| Crystal | Space group | Theory | Remark | Result |
|---|---|---|---|---|
| SrRuCdH₆ | Cm | r²SCAN | doubtful | hole effective mass (harmonic mean over directions) 5.882 m_e |
| CaSrNF | R3m | r²SCAN | doubtful | hole effective mass (harmonic mean over directions) 4.130 m_e |
| In2SeBr2Cl2 | Fmmm | r²SCAN | - | hole effective mass (harmonic mean over directions) 0.451 m_e; maximum phonon frequency at Γ (simulation cell) 241.2 cm^-1; enthalpy of mixing ΔH_mix from the I4/mmm end members In₂SeCl₄ and In₂SeBr₄ -0.776 meV per atom |
| LiTlRuH₆ | P312 | TASK | - | hole effective mass (harmonic mean over directions) 0.471 m_e |